Crystal & Space group & System & Method & Remark & log₁₀ of the oxygen self-diffusion coefficient (or its upper limit) from molecular dynamics with a universal machine-learning potential at 1200 K with 2% of O sites vacant [cm²/s] \\
\hline
monoclinic YCoO3 (yttrium cobaltite) & P21/m, monoclinic & element: O, temperature: 1200, vacancies: 2 & PET-MAD, by classical dynamics & perhaps an upper limit & -7.09 \\